1. fluorinated wurtzite ZnO (101̄0) surface with an F coverage of 11.9 nm⁻², ligand transfer F* + Zn(acac)2 → acac* + ZnF(acac), which hands acac to a top Zn atom (originally bonded to 4 F and 1 O), 1.34 nm² cell: RPBE//r2SCAN+rVV10 (remark: r2SCAN+rVV10 missed its lab check on barriers; a higher saddle may lie on the way; a lower path may exist; a more strongly bound state lies off this path; the saddle may be that of another motion; the surface is metastable, as it has a lower form) overall energy barrier, desorption included (largest energy rise from any state to any later state) 1.71 eV
2. N in-diffusion at the Si/Ti-terminated C54-TiSi₂(131) surface, axes a < b < c, the most weakly bound atom of an adsorbed layer of 9.5 N atoms/nm² (7 per cell), with the others left on the surface, from its most stable site on the surface to that up to 2.15 Å deep: rev-vdW-DF2 (remark: not checked against measurements; the layer reconstructs the surface, and other reconstructions may be lower; a lower route may have been missed) overall ΔE‡ (no ZPE correction) 1.66 eV, ΔZPE‡ -0.03 eV, rate prefactor ν at 300 °C 7.2e+12 s⁻¹
3. α-cristobalite SiO₂ (101) slab, Si-CH₃ coverage 4.9 nm⁻², etch step (*O)3Si(CH3) + HF(g) + HF(g) → (*O)2SiF(CH3) + *OH + HF(g) (HF breaking the Si-O back bond, with a second HF as the proton's relay), 1.63 nm² cell: HSE06-D3(BJ)//r2SCAN+rVV10 with a ωB97M-V cluster correction (remark: r2SCAN+rVV10 missed its lab check on barriers; a better way to the gas may need less; a higher saddle may lie on the way; the saddle covers only a later part of the step) overall activation energy (maximum energy rise from any state to any later state, desorption included) 1.42 eV
4. fluorinated alpha-Al₂O₃(0001), 10.2 F/nm², ligand transfer F* + Al(CH3)3 → CH3* + AlF(CH3)2, which hands CH3 to a top Al atom (originally bonded to 2 O and 2 F), 1.37 nm² cell: RPBE//r2SCAN+rVV10 (remark: r2SCAN+rVV10 missed its lab check on barriers; a higher saddle may lie on the way; a more strongly bound state lies off this path; the saddle may be that of another motion; the starting site has a lower form) overall energy barrier, desorption included (largest energy rise from any state to any later state) 0.11 eV
5. inward diffusion of N at the Si-terminated hexagonal MoSi2(10-11) surface, the most weakly bound atom of an adsorbed layer of 5.6 N atoms/nm² (4 per cell), with the others left on the surface, from its most stable site up to 2.15 Å deep to that 2.15 to 4.3 Å deep: RPBE on rescaled rev-vdW-DF2 geometries (remark: not checked against measurements; the layer reconstructs the surface, and other reconstructions may be lower; metastable, as a structure with another adatom moved lies lower; a lower route may have been missed) overall ΔE‡ (no ZPE correction) 2.22 eV
6. nitrogen in-diffusion at Ru(101̄1), the most weakly bound atom of an adsorbed layer of 10.6 N atoms/nm² (7 per cell), with the others left on the surface, from its most stable site up to 2.15 Å deep to that 2.15 to 4.3 Å deep: BEEF-vdW on rescaled rev-vdW-DF2 geometries (remark: not checked against measurements) overall ΔE‡ (no ZPE correction) 1.35 eV
7. bare (1̄11) surface of monoclinic HfO₂, etch step *Hf + *OH + HF(g) → *Hf-F + H2O(g) (HF turning OH into H2O; once the site has reacted with 1 HF), 1.31 nm² cell: r2SCAN+rVV10 (remark: not checked against measurements; a higher saddle may lie on the way; no saddle was found; the barrier from the intact adsorbed state is unknown) overall energy barrier, desorption included (largest energy rise from any state to any later state) 0.85 eV
8. boron diffusion from below toward the Cu(100) surface, 1.7 B atoms/nm², from its most stable site up to 2.15 Å deep to that on the surface: r2SCAN+rVV10 on rescaled rev-vdW-DF2 geometries (remark: not checked against measurements; a host atom moved far off its site; metastable, as a structure with a displaced host atom lies lower) overall ΔE‡ (no ZPE correction) 0.16 eV